Formula; System; Theory; Remark; Binding energy of occupied level 10 (counted from the highest, with levels of like energy grouped) [eV]; Binding energy of occupied level 11 (counted from the highest, with levels of like energy grouped) [eV]; Binding energy of occupied level 12 (counted from the highest, with levels of like energy grouped) [eV]; Binding energy of occupied level 13 (counted from the highest, with levels of like energy grouped) [eV]
gaseous SOBr2; name: thionyl bromide; G0W0@ωB97X-D3(BJ)//ωB97X-D3(BJ); not checked against measurements; 21.1; 24.9; 26.1; 33.5
gaseous GeCl2(CO); name: carbonyldichlorogermanium; G0W0@ωB97X-D3(BJ)//ωB97X-D3(BJ); not checked against measurements; 20.5; 24.3; 25.1; 36.7